Simulation summary

According to r2SCAN+U+rVV10, Cl3 Co1 Cs1 in P6$_{3}$/mmc (calculated at 300 K) has a median free path ℓ of the phonons that carry heat of 8.6 nm, a median v$_{g}$ of heat-carrying phonons of 2.1 km/s and a median heat-carrier lifetime of 4.3 ps.
According to r2SCAN+U, Zn2Ni3O8 in C2/m (at 300 K) has a median free path ℓ of the phonons that carry heat of 95 nm, a median v$_{g}$ of heat-carrying phonons of 3.9 km/s and a median heat-carrier lifetime of 22 ps.
According to r2SCAN+U, Cr2 Ni1 O4 in Ima2 (calculated at 600 K) has a median free path ℓ of the phonons that carry heat of 17 nm, a median v$_{g}$ of heat-carrying phonons of 3.6 km/s and a median heat-carrier lifetime of 4.3 ps.
At the r2SCAN+U level, Fe1 O5 Y2 in Pnma (calculated at 600 K) shows a median free path ℓ of the phonons that carry heat of 18 nm, a median v$_{g}$ of heat-carrying phonons of 3.2 km/s and a median heat-carrier lifetime of 5.1 ps.
At the DFT (r2SCAN) level, rock-salt MnN in Fm-3m (at 300 K) shows a median free path ℓ of the phonons that carry heat of 36 nm, a median v$_{g}$ of heat-carrying phonons of 4.0 km/s and a median heat-carrier lifetime of 8.7 ps.
At the DFT (r2SCAN) level, O1 Sr1 Te1 Zn1 in P6$_{3}$mc (calculated at 300 K) shows a median free path ℓ of the phonons that carry heat of 23 nm, a median v$_{g}$ of heat-carrying phonons of 1.9 km/s and a median heat-carrier lifetime of 12 ps.
At the DFT (r2SCAN) level, C54 TiSi$_{2}$ in Fddd (calculated at 300 K) shows a median free path ℓ of the phonons that carry heat of 37 nm, a median v$_{g}$ of heat-carrying phonons of 4.0 km/s and a median heat-carrier lifetime of 9.7 ps.
At the DFT (r2SCAN) level, K5 O4 Sc1 in Pmmn (calculated at 300 K) shows a median free path ℓ of the phonons that carry heat of 14 nm, a median v$_{g}$ of heat-carrying phonons of 2.4 km/s and a median heat-carrier lifetime of 4.9 ps.
At the r2SCAN+rVV10 level, Ag2 Al1 Te3 in Cc (calculated at 300 K) shows a median free path ℓ of the phonons that carry heat of 60 nm, a median v$_{g}$ of heat-carrying phonons of 1.4 km/s and a median heat-carrier lifetime of 36 ps.
According to r2SCAN+U, Mg3CoO4 in Cmmm (at 300 K) has a median free path ℓ of the phonons that carry heat of 83 nm, a median v$_{g}$ of heat-carrying phonons of 5.1 km/s and a median heat-carrier lifetime of 13 ps.
According to r2SCAN+rVV10, Ba1 Mg1 P2 Sr1 in Cmc2$_{1}$ (calculated at 600 K) has a median free path ℓ of the phonons that carry heat of 20 nm, a median v$_{g}$ of heat-carrying phonons of 2.3 km/s and a median heat-carrier lifetime of 8.3 ps.
According to r2SCAN+rVV10, Er1 Se2 Tl1 in R-3m (calculated at 300 K) has a median free path ℓ of the phonons that carry heat of 10 nm, a median v$_{g}$ of heat-carrying phonons of 1.5 km/s and a median heat-carrier lifetime of 7.4 ps.